Calculated properties

## TiN in Fm-3m, 1/2[1-10](110) slip, 2% biaxial compressive strain in the plane
r²SCAN results
slip vector length: 2.933 Å

## ZnSe in F-43m, 1/2[1-10](111) slip, shuffle plane, p-type with a carrier density of 2×10²⁰ cm⁻³
r²SCAN results
slip vector length: 4.007 Å

## RhAl in Pm-3m, 1/2[1-11](110) slip, εzz = +3% (z ∥ plane normal), enthalpy at the corresponding fixed σzz
r²SCAN results
slip vector length: 2.580 Å

## Ru in P6_3/mmc, 1/3[1-100](0001) slip
r²SCAN results
slip vector length: 1.561 Å

## InN in P6_3mc, 1/3[-12-10](10-10) slip, narrowly spaced planes, interplanar spacing 1.02 Å
r²SCAN results
slip vector length: 3.548 Å

## WC in P-6m2, slip along [0001] on the (01-10) plane
r²SCAN results
slip vector length: 2.836 Å

## GaAs in F-43m, 1/6[11-2](111) slip, twinning-type slip in the glide set, adjacent to an intrinsic stacking fault
r²SCAN results
slip vector length: 2.314 Å

## V in Im-3m, slip along [001] on the (110) plane
r²SCAN results
slip vector length: 2.983 Å